Computed values

CaPb(BO₃)₂ [R3̄] | r2SCAN meta-GGA | ΔE_hull: 0.0 meV/atom | cohesion energy: 5.79 eV/atom | crystallographic density Dx: 5.19 g/cm^3 | E_form (SOC): -2.327 eV/atom
Rb4Hg3Cl10 [I4/mmm] | HSE06 hybrid DFT | theoretical band gap: 1.07 eV